Simulation summary

vanadium monotelluride in P4/nmm, no. 129, (001)-oriented surface, top layer Te, then 2 V, from the bulk band edges | HSE06 hybrid DFT | VBM depth below vacuum: 5.0 eV